First-principles data

reaction Sc(N(CH3)2)3(g) + SiH3CH3(g) → ScSi(s) + 3 CH3NCH2(g) + 5/2 H2(g) + CH4(g); r2SCAN+rVV10//rev-vdW-DF2 (remark: this method missed its lab check, putting depositions too far uphill); reaction energy (electronic) 2.73 eV; free energy change of the reaction at 200 °C, 1 bar of each gas -0.48 eV; free energy change of the reaction at 300 °C, 1 bar of each gas -1.05 eV; free energy change of the reaction at 400 °C, 1 bar of each gas -1.63 eV
reaction Mo((CH3)3CN)2(N(CH3)2)2(g) + 2 AlH3(N(CH3)3)(g) → Mo(s) + 2 AlH3(g) + 6 CH3NCH2(g) + 3 C2H6(g); optB88-vdW//rev-vdW-DF2 (remark: this method missed its lab check, putting depositions too far uphill); reaction energy (electronic) 7.95 eV; free energy change of the reaction at 200 °C, 1 bar of each gas 1.02 eV; free energy change of the reaction at 300 °C, 1 bar of each gas -0.25 eV; free energy change of the reaction at 400 °C, 1 bar of each gas -1.52 eV
the reaction Zr(CH3)2Cp2(g) + Si2H6(g) → ZrSi2(s) + CpH(g) + 7/2 C2H4(g) + H2(g); rev-vdW-DF2 (remark: this method missed its lab check, putting depositions too far uphill); reaction energy (electronic) 0.80 eV; free energy change of the reaction at 200 °C, 1 bar of each gas -1.38 eV; free energy change of the reaction at 300 °C, 1 bar of each gas -1.85 eV; free energy change of the reaction at 400 °C, 1 bar of each gas -2.31 eV
reaction Hf(N(CH3)2)3Cp(g) + (CH3)3CNH2(g) → HfN(s) + CpH(g) + CH3C(CH2)CH3(g) + 5/2 HN(CH3)2(g) + 1/2 CH3NCH2(g); optB88-vdW//rev-vdW-DF2 (remark: this method missed its lab check, putting depositions too far uphill); reaction energy (electronic) 1.14 eV; free energy change of the reaction at 200 °C, 1 bar of each gas -1.27 eV; free energy change of the reaction at 300 °C, 1 bar of each gas -1.73 eV; free energy change of the reaction at 400 °C, 1 bar of each gas -2.18 eV
reaction Ti(N(CH3)2)4(g) + 2 SiH3Cl(g) → TiSi2(s) + 2 HN(CH3)2(g) + 2 CH3NCH2(g) + 2 H2(g) + 2 HCl(g); rev-vdW-DF2 (remark: this method missed its lab check, putting depositions too far uphill); reaction energy (electronic) 3.62 eV; free energy change of the reaction at 200 °C, 1 bar of each gas 0.30 eV; free energy change of the reaction at 300 °C, 1 bar of each gas -0.35 eV; free energy change of the reaction at 400 °C, 1 bar of each gas -0.99 eV
reaction 2 Ni(iPr-amd)2(g) + 7 Al(CH3)3(g) → Ni2Al3(s) + 4 Al(iPr-amd)(CH3)2(g) + 13 CH3(g), iPr-amd: N,N'-diisopropylacetamidinate; optB88-vdW//rev-vdW-DF2 (remark: this method missed its lab check, putting depositions too far uphill); reaction energy (electronic) 11.43 eV; free energy change of the reaction at 200 °C, 1 bar of each gas 5.58 eV; free energy change of the reaction at 300 °C, 1 bar of each gas 4.58 eV; free energy change of the reaction at 400 °C, 1 bar of each gas 3.58 eV
reaction Ir(hfac)(CO)2(g) + 5/2 H2(g) → Ir(s) + 2 CF3CHO(g) + 2 CO(g) + CH4(g), hfac: hexafluoroacetylacetonate; rev-vdW-DF2 (remark: this method missed its lab check, putting depositions too far uphill); reaction energy (electronic) 0.93 eV; free energy change of the reaction at 200 °C, 1 bar of each gas -0.50 eV; free energy change of the reaction at 300 °C, 1 bar of each gas -0.83 eV; free energy change of the reaction at 400 °C, 1 bar of each gas -1.15 eV
reaction Cu(hfac)(cod)(g) + 1/2 chd(g) → Cu(s) + Hhfac(g) + cod(g) + 1/2 C6H6(g), Hhfac: hexafluoroacetylacetone (enol), chd: 1,3-cyclohexadiene, cod: 1,5-cyclooctadiene, hfac: hexafluoroacetylacetonate; optB88-vdW//rev-vdW-DF2 (remark: this method missed its lab check, putting depositions too far uphill); reaction energy (electronic) -0.01 eV; free energy change of the reaction at 200 °C, 1 bar of each gas -0.85 eV; free energy change of the reaction at 300 °C, 1 bar of each gas -1.01 eV; free energy change of the reaction at 400 °C, 1 bar of each gas -1.17 eV
the reaction 3/2 Pt(s) + O2(g) → 1/2 Pt3O4(s); rev-vdW-DF2 (remark: not checked against measurements); reaction energy (electronic) -1.89 eV; free energy change of the reaction at 200 °C, 1 bar of each gas -0.94 eV; free energy change of the reaction at 300 °C, 1 bar of each gas -0.76 eV; free energy change of the reaction at 400 °C, 1 bar of each gas -0.57 eV
reaction Ru(EtCp)2(g) + 31/3 O3(g) → Ru(s) + 14 CO2(g) + 6 H2(g) + 3 H2O(g); r2SCAN+rVV10//rev-vdW-DF2 (remark: this method missed its lab check, putting depositions too far uphill); reaction energy (electronic) -78.96 eV; free energy change of the reaction at 200 °C, 1 bar of each gas -86.86 eV; free energy change of the reaction at 300 °C, 1 bar of each gas -88.38 eV; free energy change of the reaction at 400 °C, 1 bar of each gas -89.89 eV
the reaction CoCp(CO)2(g) + 1/2 CH3OH(g) → Co(s) + CpH(g) + 1/2 HCHO(g) + 2 CO(g); optB88-vdW//rev-vdW-DF2 (remark: this method missed its lab check, putting depositions too far uphill); reaction energy (electronic) 2.23 eV; free energy change of the reaction at 200 °C, 1 bar of each gas 0.64 eV; free energy change of the reaction at 300 °C, 1 bar of each gas 0.35 eV; free energy change of the reaction at 400 °C, 1 bar of each gas 0.07 eV
formation of solid tungsten from WBr₅(g) and 5/2 BH₃(g) with release of 5/2 BHBr₂(g) and 5/2 H₂(g); optB88-vdW//rev-vdW-DF2 (remark: this method missed its lab check, putting depositions too far uphill); reaction energy (electronic) -2.60 eV; free energy change of the reaction at 200 °C, 1 bar of each gas -3.55 eV; free energy change of the reaction at 300 °C, 1 bar of each gas -3.71 eV; free energy change of the reaction at 400 °C, 1 bar of each gas -3.88 eV
the reaction TiCpCl3(g) + 11/6 (CH3)2NNH2(g) → TiN(s) + CpH(g) + 11/6 CH3NCH2(g) + 1/6 N2(g) + 3 HCl(g) + 1/2 NH3(g); optB88-vdW//rev-vdW-DF2 (remark: this method missed its lab check, putting depositions too far uphill); reaction energy (electronic) 1.64 eV; free energy change of the reaction at 200 °C, 1 bar of each gas -1.43 eV; free energy change of the reaction at 300 °C, 1 bar of each gas -1.95 eV; free energy change of the reaction at 400 °C, 1 bar of each gas -2.47 eV
reaction 12 ScSi(s) + [Sc(N(CH3)2)3]2(g) → 8 ScH2(s) + 6 ScN(s) + 12 SiC(s) + 10 H2(g); RPBE//rev-vdW-DF2 (remark: this method missed its lab check, putting depositions too far uphill); reaction energy (electronic) -9.55 eV; free energy change of the reaction at 200 °C, 1 bar of each gas -16.12 eV; free energy change of the reaction at 300 °C, 1 bar of each gas -16.69 eV; free energy change of the reaction at 400 °C, 1 bar of each gas -17.31 eV
reaction Ni(CH2CHCH2)Cp(g) + 88/5 O3(g) → Ni(s) + 8 CO2(g) + 17/5 H2(g) + 88/5 O2(g) + 8/5 H2O(g); rev-vdW-DF2 (remark: this method missed its lab check, putting depositions too far uphill); reaction energy (electronic) -59.73 eV; free energy change of the reaction at 200 °C, 1 bar of each gas -67.76 eV; free energy change of the reaction at 300 °C, 1 bar of each gas -69.40 eV; free energy change of the reaction at 400 °C, 1 bar of each gas -71.00 eV
reaction Ni(iPr-amd)2(g) + 4 SiH3Cl(g) → NiSi2(s) + 2 CH3CH(CH3)NCHCH3(g) + 2 SiCl2(g) + 2 CH3CN(g) + C2H2(g) + 8 H2(g), iPr-amd: N,N'-diisopropylacetamidinate; RPBE//rev-vdW-DF2 (remark: this method missed its lab check, putting depositions too far uphill); reaction energy (electronic) 5.06 eV; free energy change of the reaction at 200 °C, 1 bar of each gas -2.85 eV; free energy change of the reaction at 300 °C, 1 bar of each gas -4.26 eV; free energy change of the reaction at 400 °C, 1 bar of each gas -5.68 eV